Simulation summary

Sn2RhNiLa in P4/nmm, no. 129, neutral Ni-site vacancy, supercell size: 30 atoms; r²SCAN; mean outward NN displacement Δr around the defect: -0.031 Å; maximum host-atom displacement: 0.039 Å
Ni2TiTaSr2As4 in C222, no. 21; PBEsol; enthalpy of formation: -0.8 eV per atom